Sn4GeSi3 [R3m], neutral Si vacancy (next to 3 Ge and 1 Si), 32-atom cell, from the pure elements; GGA-PBEsol; defect formation energy: 1.5 eV
orthorhombic TiNi₂Cu(001) surface [#59], film thickness 8.7 Å; r2SCAN meta-GGA; mean density of states in a window of roughly ±0.2 eV centred on E_F: 0.637 states/eV per atom